First-principles data

Crystal; Space group; System; Theory; Remark; Root mean square deviation (RMSD) of atomic positions from the lattice sites [Å]; Largest principal strain against the perfect crystal at equal volume (in any cell, uncertain by up to 2 points) [%]
AlIr; #221; randomly distributed substitutional Ir on Al sites, defect-to-lattice-site ratio 6.1:100, corresponding to 12% of the aluminum positions; DFT (PBEsol); a cell changed shape, which a film might not allow; 0.18; 6.4
ruthenium aluminide; #221; anti-site disordering, long-range order parameter S = 0.51, with 1 fully ordered and 0 fully disordered; DFT (PBEsol); -; 0.21; 1.4
niobium disilicide; #180; randomly distributed Nb vacancies, defect-to-lattice-site ratio 5.8:100, corresponding to 17% of the niobium positions; DFT (PBEsol); -; 0.11; 0.6
vanadium disilicide; #180; Si randomly substituted for V, defect-to-lattice-site ratio 5.8:100, corresponding to 17% of the vanadium positions; DFT (PBEsol); -; 0.15; 0.8
cobalt disilicide; #225; randomly distributed substitutional P on Si sites, defect-to-lattice-site ratio 5.8:100, corresponding to 9% of the silicon positions; DFT (PBEsol); -; 0.05; 0.3
zirconium nitride; #225; randomly distributed Zr vacancies, defect-to-lattice-site ratio 5.8:100, corresponding to 12% of the zirconium positions; DFT (PBEsol); -; 0.13; 0.4
Mo5Si3; I4/mcm; randomly placed Si atoms on Mo sites, 6.2 per 100 lattice sites, or 10% of the Mo sites; DFT (PBEsol); -; 0.14; 0.5
iron disilicide; #123; randomly distributed substitutional Fe on Si sites, 6.2 per 100 lattice sites, i.e. 9% of the Si sublattice, ferromagnetic initialization; DFT (PBEsol); -; 0.10; 1.6